Q: What does r2SCAN meta-GGA give for La4Mg7Si6 (C2/m, monoclinic)?
A: The modulus of rigidity is 46.9 GPa, the elastic modulus (E) is 113 GPa, the Poisson's ratio σ is 0.20, the density is 3.73 g/cm³, the inverse volume compressibility is 62.7 GPa and the elastic anisotropy index Aᵁ is 0.18.

Q: What does r2SCAN meta-GGA give for ScZr2 (Cmcm, orthorhombic)?
A: The scandium 3d density of states at the Fermi energy per eV per scandium atom is 0.72 and the zirconium 4d density of states at the Fermi energy per eV per zirconium atom is 0.74.

Task: estimate the r2SCAN+rVV10 result for alpha-MoO3 (Pnma, orthorhombic).
Answer: in-plane electron mass 0.73 mₑ, density-of-states mass of conduction electrons 2.6 mₑ, conduction-band effective DOS at 300 K 1.1e+20 cm^-3, energy difference between the first and second conduction bands 0.00 eV, hole effective mass mh* 1.7 mₑ and in-plane effective mass of holes 1.2 mₑ

Task: estimate the r2SCAN meta-GGA result for Ca2Ag4GaAl3 (P-4m2, tetragonal).
Answer: atomic volume 21 Å³/atom

Q: What does r2SCAN meta-GGA give for Sr2IrAl3 (P63/mmc, hexagonal)?
A: The Ir 5d orbital occupancy per atom is 8.3, the iridium 5d band centre (filled states only, Fermi level at zero) is -2.42 eV, the Al 3p orbital occupancy per atom is 2.5 and the aluminum 3p band centre (filled states only, Fermi level at zero) is -2.45 eV.

In the lab, ZrBe13 (Fm-3c) shows a bulk modulus of 122 GPa (D2_3).
Q: What does r2SCAN meta-GGA give for ZrBe13 (Fm-3c, cubic)?
A: The bulk elastic modulus is 127 GPa.

In experiments on SbSI (Pnma), the optical gap is 1.95 eV (paraelectric, 300 K, optical absorption edge).
Task: estimate the HSE06 hybrid DFT result for paraelectric SbSI (Pnma, orthorhombic).
Answer: theoretical band gap 2.3 eV

Task: estimate the r2SCAN meta-GGA result for CoNi3Rh2 (C2/m, monoclinic).
Answer: m(Co) 2.16 μ_B and m(Rh) 0.79 μ_B